[HSE06 (relaxed in HSE06)] V_O-2H complex in a-InGaZnO with In:Ga:Zn = 3:2:1, 8 sampled sites that can trap electrons, Fermi level at the conduction band minimum (remark: a learned potential made the glass; not checked against measurements): share of sites whose stable charge is +2 = 100 %
[r2SCAN+rVV10] clean (110) facet of Mo, inhibitor layer of CF3C2H4SH (bound by CF3C2H4SH → C3H4SF3* + ½ H2), 1.54 nm² cell, 0.7 molecules per nm² (remark: its electronic state is in doubt): work function = 4.30 eV